crystal; case; method; remark; binding energy relative to interstitial H 4.9 Å into amorphous InGa3Zn2O8, bound positive, Fermi level at the amorphous InGa3Zn2O8 valence band edge [eV]
V_Ga decorated with H near the a-HfO2/a-InGa3Zn2O8 interface; 3.0 Å into the a-InGa3Zn2O8 from interface 1; r²SCAN; "one site in one model; the defect moves or rebonds away from this site; includes a wider rearrangement of the stack; the passivant doesn't stay bonded at the defect; its depth differs with its charge; not checked against measurements"; 0.05